Q: What does rev-vdW-DF2 give for the band of the bend of OH bonded to Si (mixed with the Si-O stretch of OH bonded to Si; motion of the slab's own bonds; the 3rd highest in wavenumber of 3 such; 2 modes per cell) at the reacting site before the step Hf-O-H* + HfCl4 → Hf-O-HfCl3* + HCl (earlier: HfCl4 binds at O-H and loses Cl as HCl, then H2O replaces the grafted group's Cl with OH, releasing HCl (three times)) on (101) surface of α-cristobalite SiO₂ with 4.9 Q³ silanols/nm² (1.6 nm² per periodic cell) (remark: such values missed their lab check in r2SCAN+rVV10)?
A: The intensity-weighted centroid of the harmonic frequencies is 867 cm^-1.